Q: What does G0W0 from r2SCAN (with r2SCAN's spin-orbit coupling added) give for SrIn₂AsP (P2₁/m, no. 11)?
A: The computed spin-orbit-corrected G0W0 minimum direct gap is 0.92 eV and the computed minimum direct gap minus fundamental gap from G0W0 with spin-orbit coupling is 0.00 eV.